Calculated properties

Calculations on neutral interstitial boron (B_i) in tetragonal CoGa5 in #140 (24-atom cell, Co-rich growth conditions) with r²SCAN yield a ΔE_f of 1.44 eV.
With r²SCAN, we obtain for neutral antisite palladium on the tin sublattice (Pd_Sn) in orthorhombic Pd4NiCuSn2 in #47 (32-atom host supercell, chemical potentials taken from the elemental phases) a ΔE_f of 0.83 eV.
Calculations on a neutral vacant tungsten site (Vac_W) (site 3 of 3) in hexagonal WSe2 in #187 (36-atom cell, Se-rich growth conditions) with MACE-MPA-0 (machine-learned potential) (remark: doubtful: it includes the strain energy of another functional's geometry) yield a ΔE_f of 1.23 eV.
With PBEsol, we obtain for a neutral In-on-Sb antisite (next to 1 Al and 3 In) in In6AlAs5Sb2 in P1 (28-atom cell, from the pure elements) a ΔE_f of 1.54 eV.
Calculations on a neutral Zr vacancy in Hf3Zr3NiSb2 in P31m (27-atom cell, from the pure elements) with r²SCAN yield a ΔE_f of 3.12 eV.
Calculations on the neutral bismuth self-interstitial (Bi_i) in monoclinic AgBiW2O8 in #12 (24-atom host supercell, chemical potentials taken from the elemental phases) with PBEsol yield a ΔE_f of 2.94 eV.
With HSE06, we obtain for a neutral vacant nickel site (Vac_Ni) (next to 8 Al, 4 Ni and 2 Ru) in tetragonal Ti2Ru3Ni2Al3 in #99 (40-atom host supercell, chemical potentials taken from the elemental phases) (remark: doubtful: it includes the strain energy of another functional's geometry) a ΔE_f of 1.92 eV.
Calculations on a neutral In-on-Ga antisite in CaIn2Ga2 in I4/mmm (25-atom cell, from the pure elements) with HSE06 (remark: doubtful: it includes the strain energy of another functional's geometry) yield a ΔE_f of 0.33 eV.